{"formula": "YAlO3", "sg": "R-3c", "case": "+1.5% biaxial strain in the (0001) plane, other dimensions held", "xc": "GGA-PBEsol", "energy difference ΔE with respect to the unstrained lattice [meV per atom]": 7.062, "average in-plane stress (σxx + σyy)/2 (tensile > 0) [GPa]": 7.706}
{"formula": "CsInMoS4", "sg": "F-43m", "xc": "GGA-PBE", "electron effective mass m* [m_0]": 0.96}